Computed values

| Formula | Functional | Remark | Upper limit to log₁₀ k at 100 °C (high-pressure limit, k in cm³ molecule⁻¹ s⁻¹) | Upper limit to log₁₀ k at 200 °C (high-pressure limit, k in cm³ molecule⁻¹ s⁻¹) | Upper limit to log₁₀ k at 300 °C (high-pressure limit, k in cm³ molecule⁻¹ s⁻¹) | Upper limit to log₁₀ k at 400 °C (high-pressure limit, k in cm³ molecule⁻¹ s⁻¹) |
|---|---|---|---|---|---|---|
| gas-phase reaction of InCl3 with CH3CH(CH3)OH to form In(CH3CH(CH3)O)Cl2 by proton transfer and HCl elimination | collision-limit rate theory on r2SCAN-D4//ωB97X-D3(BJ) | the same calculation in ωB97M-V missed its lab check on rates; no saddle was found, and the real rate may be far lower | -20.6 | -18.5 | -17.2 | -16.3 |